{"compound": "V3Ru3Ir2", "space_group": "Pmmm", "method": "r²SCAN", "electron occupation of the 3d subshell per vanadium atom": 3.8, "mean energy of the filled vanadium 3d states measured from the Fermi level [eV]": -2.21, "electron occupation of the 4d subshell per ruthenium atom": 7.3, "mean energy of the filled ruthenium 4d states measured from the Fermi level [eV]": -2.97, "electron occupation of the 5d subshell per iridium atom": 7.9, "mean energy of the filled iridium 5d states measured from the Fermi level [eV]": -3.53}
{"compound": "FeCoRhIr", "space_group": "Pmmm", "method": "r²SCAN", "electron occupation of the 5d subshell per iridium atom": 8.1, "mean energy of the filled iridium 5d states measured from the Fermi level [eV]": -3.19}
{"compound": "LaYRh4Si4", "space_group": "P4/mmm", "method": "r²SCAN", "electron occupation of the 4d subshell per rhodium atom": 8.3, "mean energy of the filled rhodium 4d states measured from the Fermi level [eV]": -3.48, "electron occupation of the 3p subshell per silicon atom": 2.8, "mean energy of the filled silicon 3p states measured from the Fermi level [eV]": -3.92}
{"compound": "SrY4Se5", "space_group": "C2/m", "method": "r2SCAN+rVV10", "electron occupation of the 4d subshell per yttrium atom": 2.2, "electron occupation of the 4p subshell per selenium atom": 4.7, "mean energy of the filled selenium 4p states measured from the Fermi level [eV]": -5.04}